Calculations on C substituting for N (next to 3 Ca, 2 Hf and 1 Ta) in Ca2HfTaN4 (space group P2/m) (1 in 16) with r2SCAN meta-GGA yield a length of lattice vector a of 5.593 Å, a b of 3.226 Å, a lattice parameter c of 5.869 Å, a doped-site bond distance d_avg, averaged over the 6 nearest neighbours of 2.328 Å and a change in average atomic volume of 0.824 %.
Calculations on Ti substituting for Mn in ZrMnIr (space group C2/m) (1 in 12) with DFT (PBEsol) yield a mean density of states in a window of roughly ±0.4 eV centred on EF of 0.949 states/eV per atom, a spin polarisation near the Fermi level of -2.90 % and a maximum site-projected spin moment of 2.190 Bohr magnetons.
With r2SCAN meta-GGA, we obtain for the AlGa₃Ba (100) surface (space group I4mm) (film thickness 9.1 Å) a surface formation energy of 0.78 J/m^2.
With r2SCAN+D4, we obtain for Cu_Si in Al₂SiO₅ (space group Pnnm) (site fraction 1/4) a substitution energy of 10.24 eV.
Calculations on Ti6Sn2O (space group Fm-3m) with SevenNet-l3i5 (machine-learned potential) yield a formation energy from the elements of -0.97 eV per atom.
With DFT (PBEsol), we obtain for the CdPb₂S₃ (100) surface (space group Imm2) (film thickness 8.4 Å) an ionisation energy of 4.76 eV.
Calculations on the Al₂CuRu (110) surface (space group Fm-3m) (film thickness 4.2 Å) with BEEF-vdW yield a calculated energy gap of 0.00 eV.
Calculations on the Pd₄RhTi₅ (110) surface (space group P4/mmm) (film thickness 8.0 Å) with r2SCAN meta-GGA yield a mean nearest-neighbour distance of 2.670 Å, a z_max − z_min of the slab's atomic positions of 6.513 Å and a separation of the closest pair of atoms of 2.559 Å.
Calculations on Ta_Zr (11-fold site) in Zr₇Hf₂ (space group P-62m) (site fraction 1/21) with optPBE-vdW (remark: doubtful: it includes the strain energy of another functional's geometry) yield a substitution energy of 0.50 eV.
Calculations on V_Zr⁰ (next to 4 Hf and 8 Zr) in InZr₆Hf (space group P4/mmm) (32 atoms per supercell) with DFT (PBEsol) yield a mean density of states in a window of roughly ±0.4 eV centred on EF of 1.216 states/eV per atom.
Calculations on Bi₃K₄SbS₄Se₄ (space group Cm) with PET-MAD-S 1.6 (machine-learned potential) yield a cell volume per atom of 29.3 Å³/atom.
With DFT (PBEsol), we obtain for VTi₂Si₃ (space group Amm2) a formation energy from the elements of -0.56 eV per atom.